At the transition-state theory on optB88-vdW//r2SCAN+rVV10 level, MoO2Cl2 adsorbed on a full inhibitor layer of ethanethiol (bound by EtSH + OH* → C2H5S* + H2O; 4.5 per nm²) on amorphous Al2O3 with 7.2×10¹⁴ OH/cm² (surface cell area 1.11 nm², p = 10 Pa) (remark: not checked against measurements; one patch of a glass that a learned potential made; the slab has a lower form; with estimated vibrations) shows a log10 of the fractional coverage of physisorbed or chemisorbed intact molecules in equilibrium with the gas at 400 °C, not counting reactions of -7.7.
At the r2SCAN+rVV10 level, Mn substituting for Hf in free-standing monolayer 1T-HfSe2 (remark: a lower bound, as the guest's own compounds aren't counted; not checked against measurements) shows an E_form (neutral, Hf-rich, α-Mn reservoir) of 2.92 eV and an E_form (neutral, Se-rich, α-Mn reservoir) of -1.49 eV.
According to r2SCAN+rVV10, wurtzite GaN doped with Ca on 6.25% of cation sites and charge-compensated by vacancies on 2.08% of the N sites (0 GPa, Ga45Ca3N47 quasirandom supercell, single configuration) (remark: not checked against measurements) has a lattice constant a of 3.215 angstrom and a c lattice parameter of 5.208 angstrom.
At the B2GP-PLYP-D3(BJ)//ωB97X-D3(BJ) level, gaseous SnMe3(dmae) (name: (2-dimethylaminoethoxo)trimethyltin) (remark: not checked against measurements) shows a vertical IP of 8.44 eV and an adiabatic IE of 7.17 eV.
At the r2SCAN+rVV10//rev-vdW-DF2 level, MoF5(a) + Si(a) → MoF4(a) + SiF(a) on Mo3Si(110) (Si-terminated) (remark: this method puts whole depositions too far uphill; a bond is so stretched that an adsorbate may be little more than its pieces) shows a reaction energy with each species adsorbed separately of -0.57 eV.
At the optB88-vdW//rev-vdW-DF2 level, a single H atom bound to the Al/Ni-terminated NiAl(110) slab already bearing 7.5 Cl adatoms per nm² (0.94 nm² of surface per periodic cell) (remark: the same calculation in rev-vdW-DF2 missed its lab check on clean surfaces) shows an E_form (ref. H2(g)) of -0.30 eV and a weakening of adsorption relative to the clean surface (positive if weaker) of -0.05 eV.
According to r2SCAN+rVV10, the band of the wag of OH2 bonded to Hf (mixed with the rock of OH2 bonded to Hf; the higher in wavenumber of 2 such; 3 modes per cell) on hydroxylated monoclinic HfO2(-111), with 2.3 terminal OH, 2.3 bridging OH and 2.3 H2O per nm² (1.3 nm² cell) (remark: such values missed their lab check in r2SCAN+rVV10) has a min. harmonic freq. in the band of 1073 cm^-1 and a maximum harmonic wavenumber among the band's modes of 1078 cm^-1.
According to r²SCAN, an O atom (bonded to 3 In; 2.97 Å from the defect) at an O vacancy holding two H (charge +2; as one H on metal and a hydroxyl; the missing O was bonded to 2 Ga and 1 Zn; nearest metals Ga at 2.0 Å, Zn at 2.1 Å, Ga at 2.5 Å, Ga at 3.1 Å and In at 3.4 Å) in InGaZnO4 with an amorphous structure (remark: not checked against measurements; a learned potential made the glass; without the cell's charged background, about 0.2 eV higher per unit of positive charge; with the core hole its sign may differ) has an O 1s XPS binding energy shift (initial-state approximation) referenced to the mean of all O sites in the defect-free film of -0.10 eV and an initial-state chemical shift of the O 1s XPS binding energy from the same atom's defect-free value of 0.43 eV.